Simulation summary

orthorhombic GaPt2RhSn2Y3 in Amm2, No. 38 was studied in r2SCAN meta-GGA, where its elastic stiffness constant C44 equals 53.8 GPa, its elastic stiffness constant C55 equals 63.9 GPa and its elastic stiffness constant C66 equals 62.0 GPa.
YAu4Zn2Al in R-3m was studied in r2SCAN meta-GGA, where its elastic stiffness constant C11 equals 188 GPa, its elastic stiffness constant C12 equals 98.5 GPa, its elastic stiffness constant C13 equals 86.2 GPa, its elastic stiffness constant C33 equals 111 GPa, its elastic stiffness constant C44 equals 29.0 GPa and its elastic stiffness constant C14 equals -13.0 GPa.
Within r2SCAN meta-GGA, Na4TiO4 in P-1 is found to have an elastic stiffness constant C45 of 2.4 GPa, an elastic stiffness constant C46 of -0.8 GPa and an elastic stiffness constant C56 of 0.4 GPa.
orthorhombic chlorine in Cmce, No. 64 was studied in r2SCAN+rVV10, where its elastic stiffness constant C11 equals 19.4 GPa, its elastic stiffness constant C12 equals 7.1 GPa, its elastic stiffness constant C13 equals 1.2 GPa, its elastic stiffness constant C22 equals 16.2 GPa, its elastic stiffness constant C23 equals 15.8 GPa and its elastic stiffness constant C33 equals 30.4 GPa.
Within r2SCAN meta-GGA, rhombohedral AlGaLaNi in R3m, No. 160 is found to have an elastic stiffness constant C11 of 173 GPa, an elastic stiffness constant C12 of 55.1 GPa, an elastic stiffness constant C13 of 43.5 GPa, an elastic stiffness constant C33 of 137 GPa, an elastic stiffness constant C44 of 43.9 GPa and an elastic stiffness constant C14 of 19.6 GPa.
Within r2SCAN meta-GGA, monoclinic AgBa2Rh in P2_1/m, No. 11 is found to have an elastic stiffness constant C44 of 11.8 GPa, an elastic stiffness constant C55 of 12.2 GPa, an elastic stiffness constant C66 of 14.5 GPa, an elastic stiffness constant C15 of -4.1 GPa, an elastic stiffness constant C25 of 1.0 GPa and an elastic stiffness constant C35 of -2.2 GPa.
Within r2SCAN+rVV10, monoclinic boron disulfide in P2_1/c, No. 14 is found to have an elastic stiffness constant C11 of 27.7 GPa, an elastic stiffness constant C12 of 8.1 GPa, an elastic stiffness constant C13 of 5.9 GPa, an elastic stiffness constant C22 of 114 GPa, an elastic stiffness constant C23 of 2.2 GPa and an elastic stiffness constant C33 of 20.6 GPa.
Within r2SCAN+U, α-NaFeO2 in R-3m is found to have an elastic stiffness constant C11 of 278 GPa, an elastic stiffness constant C12 of 90.5 GPa, an elastic stiffness constant C13 of 55.2 GPa, an elastic stiffness constant C33 of 212 GPa, an elastic stiffness constant C44 of 65.0 GPa and an elastic stiffness constant C14 of 3.8 GPa.
Within r2SCAN meta-GGA, Y3AuIn3Ge2 in P-62m is found to have an elastic stiffness constant C11 of 104 GPa, an elastic stiffness constant C12 of 70.8 GPa, an elastic stiffness constant C13 of 55.0 GPa, an elastic stiffness constant C33 of 138 GPa and an elastic stiffness constant C44 of 36.6 GPa.
Nb4MoS8 in P63/mmc was studied in r2SCAN meta-GGA, where its elastic stiffness constant C11 equals 211 GPa, its elastic stiffness constant C12 equals 60.6 GPa, its elastic stiffness constant C13 equals 42.4 GPa, its elastic stiffness constant C33 equals 149 GPa and its elastic stiffness constant C44 equals 61.9 GPa.
monoclinic As2PSn2Sr2 in C2/m, No. 12 was studied in r2SCAN+rVV10, where its elastic stiffness constant C46 equals 9.7 GPa.
Within r2SCAN meta-GGA, triclinic CuH2O12Se4Sr2 in P-1, No. 2 is found to have an elastic stiffness constant C45 of -0.3 GPa, an elastic stiffness constant C46 of 1.9 GPa and an elastic stiffness constant C56 of 6.1 GPa.
Within r2SCAN meta-GGA, Ba3Al3N5 in P-1 is found to have an elastic stiffness constant C24 of 1.9 GPa, an elastic stiffness constant C25 of 4.4 GPa, an elastic stiffness constant C26 of 10.2 GPa, an elastic stiffness constant C34 of 6.1 GPa, an elastic stiffness constant C35 of -14.7 GPa and an elastic stiffness constant C36 of -2.8 GPa.
monoclinic lead fluoride sulfate in C2/c, No. 15 was studied in r2SCAN meta-GGA, where its elastic stiffness constant C44 equals 24.8 GPa, its elastic stiffness constant C55 equals 18.9 GPa, its elastic stiffness constant C66 equals 16.6 GPa, its elastic stiffness constant C15 equals -8.9 GPa, its elastic stiffness constant C25 equals 3.9 GPa and its elastic stiffness constant C35 equals -0.1 GPa.
Within r2SCAN meta-GGA, monoclinic PRh4Si3 in Pm, No. 6 is found to have an elastic stiffness constant C44 of 120 GPa, an elastic stiffness constant C55 of 111 GPa, an elastic stiffness constant C66 of 86.2 GPa, an elastic stiffness constant C15 of 7.7 GPa, an elastic stiffness constant C25 of 3.0 GPa and an elastic stiffness constant C35 of 2.9 GPa.
orthorhombic Mg3PdRh2 in Cmmm, No. 65 was studied in r2SCAN meta-GGA, where its elastic stiffness constant C11 equals 208 GPa, its elastic stiffness constant C12 equals 64.0 GPa, its elastic stiffness constant C13 equals 92.3 GPa, its elastic stiffness constant C22 equals 208 GPa, its elastic stiffness constant C23 equals 91.8 GPa and its elastic stiffness constant C33 equals 175 GPa.
Mg2Cu2Ga3 in C2/m was studied in r2SCAN meta-GGA, where its elastic stiffness constant C46 equals 7.1 GPa.
Within r2SCAN+rVV10, orthorhombic C5H7ClN2NiO4 in Pna2_1, No. 33 is found to have an elastic stiffness constant C11 of 59.0 GPa, an elastic stiffness constant C12 of 12.3 GPa, an elastic stiffness constant C13 of 14.9 GPa, an elastic stiffness constant C22 of 91.5 GPa, an elastic stiffness constant C23 of 34.0 GPa and an elastic stiffness constant C33 of 24.7 GPa.
Within r2SCAN+U, kosmochlor (CrNaO6Si2) is found to have an elastic stiffness constant C11 of 231 GPa, an elastic stiffness constant C12 of 93.4 GPa, an elastic stiffness constant C13 of 59.8 GPa, an elastic stiffness constant C22 of 225 GPa, an elastic stiffness constant C23 of 72.0 GPa and an elastic stiffness constant C33 of 305 GPa.
Mn2OF3 in Imma was studied in r2SCAN+U, where its elastic stiffness constant C44 equals 17.5 GPa, its elastic stiffness constant C55 equals 35.8 GPa and its elastic stiffness constant C66 equals 53.6 GPa.
Within r2SCAN+rVV10, tetragonal Cs4HfSe4 in I-42m, No. 121 is found to have an elastic stiffness constant C11 of 27.6 GPa, an elastic stiffness constant C12 of 11.9 GPa, an elastic stiffness constant C13 of 10.3 GPa, an elastic stiffness constant C33 of 40.4 GPa, an elastic stiffness constant C44 of 1.7 GPa and an elastic stiffness constant C66 of 8.7 GPa.
Within r2SCAN+rVV10, orthorhombic C7H6AgNO2 in Pna2_1, No. 33 is found to have an elastic stiffness constant C11 of 27.7 GPa, an elastic stiffness constant C12 of 11.4 GPa, an elastic stiffness constant C13 of 17.4 GPa, an elastic stiffness constant C22 of 20.8 GPa, an elastic stiffness constant C23 of 14.1 GPa and an elastic stiffness constant C33 of 20.5 GPa.
Within r2SCAN meta-GGA, monoclinic Tl2Zn(SeO4)2·6H2O in P2_1/c, No. 14 is found to have an elastic stiffness constant C44 of 8.3 GPa, an elastic stiffness constant C55 of 12.3 GPa, an elastic stiffness constant C66 of 5.3 GPa, an elastic stiffness constant C15 of -6.7 GPa, an elastic stiffness constant C25 of -0.2 GPa and an elastic stiffness constant C35 of -1.7 GPa.
T2-B2SiW5 was studied in r2SCAN meta-GGA, where its elastic stiffness constant C11 equals 534 GPa, its elastic stiffness constant C12 equals 195 GPa, its elastic stiffness constant C13 equals 241 GPa, its elastic stiffness constant C33 equals 487 GPa, its elastic stiffness constant C44 equals 199 GPa and its elastic stiffness constant C66 equals 143 GPa.